First-principles data

## HfZrCl8 [P2], +3% biaxial strain in the (001) plane
DFT (LDA) results
remark: doubtful
mean electron effective mass: 5.68 electron masses

## scandium bismuth gallium oxide ScBi₂GaO₆ [R3̄], -1% biaxial strain in the (0001) plane
DFT-r2SCAN results
mean electron effective mass: 0.45 electron masses

## ilmenite-type MgGeO3 [R-3]
DFT-PBE results
mean electron effective mass: 0.34 electron masses

## hafnium tin oxide HfSn₃O₈ [I4̄2m], at 10 GPa
DFT-PBEsol results
mean electron effective mass: 0.24 electron masses

## GaB₃N₂As₂ [Pmm2]
DFT (LDA) results
mean electron effective mass: 0.43 electron masses

## lanthanum scandium oxide La₅ScO₉ [R3]
DFT-PBE results
mean electron effective mass: 1.21 electron masses

## copper gallium aluminum oxide Cu₂GaAlO₄ [P3̄m1], -0.5% uniaxial strain along [11-20]
revTPSS results
mean electron effective mass: 0.54 electron masses

## GeSi₄C₅ [R3m]
SCAN results
mean electron effective mass: 0.30 electron masses